Computed values

formula, case, functional, result
gaseous Ir(MeCp)(C2H4), name: (ethylene)(methylcyclopentadienyl)iridium, ωB97M-V//ωB97X-D3(BJ), contribution of iridium 5d atomic orbitals to the molecular orbital holding the excess electron in the relaxed anion 54 %; contribution of carbon 2p atomic orbitals to the molecular orbital holding the excess electron in the relaxed anion 33 %; contribution of hydrogen 1s atomic orbitals to the molecular orbital holding the excess electron in the relaxed anion 4 %; contribution of iridium 6s atomic orbitals to the molecular orbital holding the excess electron in the relaxed anion 4 %; root-mean-square (RMS) radius of the orbital occupied by the extra electron in the geometry-optimized anion 1.9 angstrom
gaseous Ir(O)H, name: hydridooxoiridium, ωB97M-V//ωB97X-D3(BJ), contribution of iridium 5d atomic orbitals to the molecular orbital holding the excess electron in the relaxed anion 39 %; contribution of iridium 6s atomic orbitals to the molecular orbital holding the excess electron in the relaxed anion 37 %; contribution of oxygen 2p atomic orbitals to the molecular orbital holding the excess electron in the relaxed anion 18 %; root-mean-square (RMS) radius of the orbital occupied by the extra electron in the geometry-optimized anion 1.6 angstrom